Calculated properties

Task: estimate the BLYP result for W_Mo in MoCoGa [F4̄3m, cubic] (1 in every 8 substituted) (remark: doubtful: it includes the strain energy of another functional's geometry).
Answer: substitution energy 0.2 eV

Q: What does PBEsol give for neutral Va_Co (site 2 of 5) in NbCo₃ [P3m1, trigonal] (cell size N_atoms = 36) (remark: not the ground state)?
A: The mean outward shift of the defect site's first shell of neighbours is -0.067 Å and the largest shift of a host atom is 0.099 Å.

Task: estimate the r2SCAN+D3(BJ) result for the (010) surface of Ti3Sn [Cmcm] (10.4 Å film).
Answer: density of states within about 0.2 eV of the Fermi level 1.261 states/eV per atom

Task: estimate the HSE06 result for a (110)-oriented film of Y₂NiZn (thickness ≈ 10 Å, Lu substituted for the outermost Y).
Answer: work function 3.4 eV